| Crystal | Symmetry | Functional | Remark | Maximum zone-center phonon frequency (no LO-TO splitting) [cm⁻¹] |
|---|---|---|---|---|
| TiOF2 | C2221 | r2SCAN+rVV10 | without LO-TO splitting | 945 |
| GaSbO4 | P21/c | r2SCAN | without LO-TO splitting | 804 |
| MgZnPdO4 | Imma | r2SCAN | without LO-TO splitting | 661 |
| CuCaSb | P63/mmc | r2SCAN | without LO-TO splitting | 224 |
| Ta2BaS6 | C2/m | r2SCAN+rVV10 | has imaginary modes; without LO-TO splitting | 442 |
| ZrSe2O6 | P21/c | r2SCAN | without LO-TO splitting | 929 |
| AuMgO2 | Cmmm | r2SCAN | without LO-TO splitting | 676 |
| pyrochlore Ru2Ho2O7 | - | PBEsol+U | without LO-TO splitting | 720 |